O vacancy with added H and OH near the interface of SiO2 on Si(001) (model 3), 0.4 Å into the amorphous SiO2 from interface 1 by HSE06 (remark: one site in one model; its depth differs with its charge) → net spin moment (charge state 0) 0.00 μB
Al vacancy near the pseudomorphic Al0.5Ga0.5N/GaN(0001) interface, 6.0 Å into the Al0.5Ga0.5N from interface 2, the N face, (000-1), of GaN against Al0.5Ga0.5N, at a site bonded to 4 N by HSE06 (remark: one site in one model) → net spin moment (charge state 0) 3 μB, shortest distance across the vacancy, N-N (charge state 0) 3.42 Å, largest Hirshfeld spin of one atom, on N (charge state 0) 0.62 μB
C on Si's site near the interface of SiO2 on the polar faces of 4H-SiC, 5.2 Å into the amorphous SiO2 from interface 2, the C face, (000-1), of 4H-SiC against SiO2, at a site bonded to 4 O by HSE06 (remark: one site in one model) → net spin moment (charge state +1) 1 μB, length of the C atom's shortest bond, to O (charge state +1) 1.273 Å, intrinsic atomic orbital (IAO) charge of the C atom (charge state +1) 0.84 e, largest Hirshfeld spin of one atom, on O (charge state +1) 0.87 μB
O-vacancy–H complex near the interface of SiO2 on Si0.5Ge0.5(001) at its own relaxed lattice constant, 0.0 Å into the amorphous SiO2 from interface 1 by HSE06 (remark: one site in one model) → net spin moment (charge state -1) 0.00 μB, length of the H atom's shortest bond, to Si (charge state -1) 1.509 Å, intrinsic atomic orbital (IAO) charge of the H atom (charge state -1) -0.16 e
interstitial O near the interface of HfSiO4 on Si(001), 0.5 Å into the Si from interface 2, the lower (001) face of Si against HfSiO4, bonded to 3 Si at charge +2, bonded to 2 Si at charge -2 by HSE06 (remark: one site in one model; its rebonding leaves an atom further out short of a bond) → net spin moment (charge state -1) 1 μB, length of the O atom's shortest bond, to Si (charge state -1) 1.697 Å, intrinsic atomic orbital (IAO) charge of the O atom (charge state -1) -0.94 e, largest Hirshfeld spin of one atom, on Si (charge state -1) 0.22 μB
N on O's site near the interface of amorphous SiO2 on amorphous InGaZnO4, 2.5 Å into the amorphous InGaZnO4 from interface 1, at a site bonded to 1 Ga + 1 In + 1 Zn by HSE06 (remark: one site in one model) → net spin moment (charge state 0) 1 μB, length of the N atom's shortest bond, to Ga (charge state 0) 1.911 Å, intrinsic atomic orbital (IAO) charge of the N atom (charge state 0) -0.66 e, largest Hirshfeld spin of one atom, on N (charge state 0) 0.81 μB
an N vacancy with added 2 H near the interface of Si3N4 on the polar faces of GaN, 1.4 Å into the GaN from interface 1, the Ga face, (0001), of GaN against Si3N4 by HSE06 (remark: one site in one model; the passivant doesn't stay bonded at the defect; its depth differs with its charge) → net spin moment (charge state +2) 1 μB, largest Hirshfeld spin of one atom, on Ga (charge state +2) 0.22 μB
a Ga vacancy near the interface of pseudomorphic Al0.25Ga0.75N on GaN(0001), 1.6 Å into the GaN from interface 2, the N face, (000-1), of GaN against Al0.25Ga0.75N, at a site bonded to 4 N by HSE06 (remark: one site in one model; a broken-symmetry spin state) → net spin moment (charge state +1) 0.00 μB, shortest distance across the vacancy, N-N (charge state +1) 3.59 Å, largest Hirshfeld spin of one atom, on N (charge state +1) 0.76 μB
oxygen vacancy (V_O) close to the interface between amorphous HfO2 and amorphous Al2O3, 1.9 Å into the amorphous Al2O3 from interface 1, at a site bonded to 3 Al by HSE06 (remark: one site in one model) → net spin moment (charge state +1) 1 μB, shortest distance across the vacancy, Al-Al (charge state +1) 3.01 Å, largest Hirshfeld spin of one atom, on Al (charge state +1) 0.34 μB
a regular As-As bond with added S near the interface of Al2O3 on As-terminated In0.5Ga0.5As(001), 1.2 Å into the In0.5Ga0.5As from interface 1, the upper As-terminated (001) face of In0.5Ga0.5As against Al2O3 by HSE06 (remark: one site in one model; the passivant doesn't stay bonded at the defect) → net spin moment (charge state +1) 1 μB, length of the S atom's shortest bond, to Al (charge state +1) 2.325 Å, intrinsic atomic orbital (IAO) charge of the S atom (charge state +1) -0.36 e, largest Hirshfeld spin of one atom, on As (charge state +1) 0.55 μB
H interstitial defect in the vicinity of the orthorhombic HfO2(100)/a-SiO2 interface, 1.8 Å into the amorphous SiO2 from interface 1, bonded to 1 O at charge +1, bonded to 1 Si at charge -1 by HSE06 (remark: one site in one model) → net spin moment (charge state +1) 0.00 μB, length of the H atom's shortest bond, to O (charge state +1) 0.974 Å, intrinsic atomic orbital (IAO) charge of the H atom (charge state +1) 0.41 e
V_As near the HfO2/GaAs(001) interface (Ga-terminated GaAs), 7.6 Å into the GaAs from interface 1, the upper cation-terminated (001) face of GaAs against HfO2, at a site bonded to 4 Ga by HSE06 (remark: one site in one model) → net spin moment (charge state +1) 0.00 μB, shortest distance across the vacancy, Ga-Ga (charge state +1) 2.85 Å